Computed values

bare wurtzite ZnO(10-10), top Zn atom (originally bonded to 3 O) carrying 2 OiPr (the surface has 2 H on its O atoms), 1.34 nm² cell by r2SCAN+rVV10 → Bader net atomic charge (NAC) of Zn 1.32 e, overall QTAIM (Bader) charge of the ligands -1.28 e, displacement of the Zn atom away from the surface 0.39 angstrom, d_min(Zn–surface) 1.95 angstrom, number of unbroken bonds between the Zn atom and the surface 2
CuAu-I Ga0.5Al0.5As, aluminum-site zinc, alloy with an ordered atomic arrangement by r2SCAN meta-GGA → net atomic charge of Zn from Bader analysis, defect charge state -1 0.59 e
ZnF2(110), top Zn atom (originally bonded to 5 F) carrying 2 CH3 (the surface has 2 F fewer), 1.65 nm² surface cell by r2SCAN+rVV10 (remark: a state may be metastable) → Bader net atomic charge (NAC) of Zn 0.90 e, overall QTAIM (Bader) charge of the ligands -0.83 e, displacement of the Zn atom away from the surface 2.60 angstrom, number of unbroken bonds between the Zn atom and the surface 0.0
(100) surface of δ-ZnCl2, top Zn atom (originally bonded to 4 Cl) carrying 2 HCOO (the surface has 2 Cl fewer), 1.82 nm² surface cell by r2SCAN+rVV10 → Bader net atomic charge (NAC) of Zn 1.29 e, overall QTAIM (Bader) charge of the ligands -1.37 e, displacement of the Zn atom away from the surface 0.15 angstrom, d_min(Zn–surface) 2.25 angstrom, number of unbroken bonds between the Zn atom and the surface 2
tetragonal BaTiO3 (P4mm), Zn on Ba's site by r2SCAN meta-GGA (remark: the perfect host is probably unstable at 0 K) → net atomic charge of Zn from Bader analysis, defect charge state 0 1.33 e
HfZrO4 (P-1), interstitial Zn, an ordered alloy by r2SCAN meta-GGA → net atomic charge of Zn from Bader analysis, defect charge state +2 1.24 e, net atomic charge of Zn from Bader analysis, defect charge state 0 0.44 e
rhombohedral AlF3, aluminum-site zinc by r2SCAN meta-GGA → net atomic charge of Zn from Bader analysis, defect charge state -1 1.57 e